Formula	Case	Method	Remark	Result
sinoite (Si$_2$ON$_2$)	Ag interstitial	r²SCAN with HSE06 band edges	a lower state may be missing; the carriers may be the host's own	zero phonon line (hole capture at charge -1) 4.95 eV; relaxation energy (hole capture at charge -1) 1.81 eV; mean phonon energy (hole capture at charge -1) 55 meV; classical barrier to nonradiative capture (hole capture at charge -1) 1.36 eV; emission width at 300 K (hole capture at charge -1) 0.84 eV
2H-WS$_2$	Ca replacing W	hybrid DFT (HSE06)	-	zero phonon line (hole capture at charge -2) 0.83 eV; relaxation energy (hole capture at charge -2) 0.11 eV; mean phonon energy (hole capture at charge -2) 14 meV; lower bound on the Huang Rhys factor (hole capture at charge -2) 7.5; classical barrier to nonradiative capture (hole capture at charge -2) 1.23 eV; emission peak if radiative (hole capture at charge -2) 0.72 eV
monoclinic ZrO$_2$	Cu interstitial	DD-RSH-CAM	a lower state may be missing; this method missed its lab check on levels	zero phonon line (hole capture at charge +1) 3.89 eV; relaxation energy (hole capture at charge +1) 1.95 eV; mean phonon energy (hole capture at charge +1) 47 meV; classical barrier to nonradiative capture (hole capture at charge +1) 0.48 eV; emission peak if radiative (hole capture at charge +1) 1.94 eV; emission width at 300 K (hole capture at charge +1) 0.84 eV
rutile SnO$_2$	Y replacing Sn	r²SCAN with HSE06 band edges + a polaron self-interaction correction	this method missed its lab check on levels	zero phonon line (electron capture at charge 0) 1.98 eV; relaxation energy (electron capture at charge 0) 1.06 eV; mean phonon energy (electron capture at charge 0) 50 meV; lower bound on the Huang Rhys factor (electron capture at charge 0) 21.2; classical barrier to nonradiative capture (electron capture at charge 0) 0.20 eV; emission width at 300 K (electron capture at charge 0) 0.63 eV